Calculated properties

(111) surface of silicon with one H atop every top-layer Si atom, etch step (*Si)3SiH + HF(g) + H2O(g) → (*Si)3SiF + H2(g) + H2O(g) (HF replacing H, with H2O as the proton's relay), in-plane supercell area: 1.15 nm2 by r²SCAN+rVV10 => minimum possible magnitude of the TS imaginary frequency 427 1/cm
α-cristobalite SiO2(101) with 4.9 single silanols per nm², reaction O-GaEt2* + H2O + H2O → O-GaEt(OH)* + C2H6 + H2O (co-reactant's ligand exchange; following O-H* + GaEt3 → O-GaEt2* + C2H6; the grafted Ga is bonded to one O and one OH of the surface), 1.63 nm² cell by r²SCAN+rVV10 => lower bound on ν<sub>imag</sub> at the transition state 963 1/cm